Simulation summary

HSE06 hybrid DFT run on HfMo3Zr2C2N4 (Amm2, orthorhombic) finished: density of electronic states g(E) within roughly 0.4 eV on either side of the Fermi level = 0.352 states/eV per atom
HSE06 hybrid DFT run on Ta2Si (P-3m1), -1% biaxial strain in the (10-10) plane finished: lowest ω_opt(Γ) (< 0 if imaginary) = 117.8 1/cm
PET-OMat-S (machine-learned potential) run on NiCo3 (Pm-3m, cubic) finished: mean atomic volume = 11 A^3/atom
rMS-RPBEl run on AuPbAs (P3m1, trigonal) finished: density of electronic states g(E) within roughly 0.2 eV on either side of the Fermi level = 0.182 states/eV per atom
rVV10 run on Zr2TiSSe5 (Cm, monoclinic), at 2 gigapascals finished: density of electronic states g(E) within roughly 0.2 eV on either side of the Fermi level = 0.165 states/eV per atom
HSE06 hybrid DFT run on In3V2NiSe6 (P-62m, hexagonal) (remark: doubtful: the cell and its end members may not have kept one structure) finished: mixing enthalpy with respect to P-6m2 InVSe2 and P-6m2 InNiSe2 = -62.00 meV atom⁻¹
DFT-LDA run on Cs2PbClI3Br2 (Fmm2, orthorhombic) finished: mean atomic volume = 37 A^3/atom
HSEsol run on InBN2 (P-4m2, tetragonal) finished: calculated min. direct gap = 1.940 eV